DFT results

Task: estimate the ωB97X-D3(BJ) result for the gas-phase protolysis Ir(MeCp)(cod) + N2H4 → Ir(NH2NH)(cod) + MeCpH (MeCpH: 1-methylcyclopentadiene, cod: 1,5-cyclooctadiene).
Answer: Ir-N distance (new bond in the first product) 2.01 Å, Ir-N Mayer bond order (new bond in the first product) 1.26, Hirshfeld charge on the Ir in the first product 0.14 e, H-C distance (new bond in the second product) 1.11 Å and H-C Mayer bond order (new bond in the second product) 0.92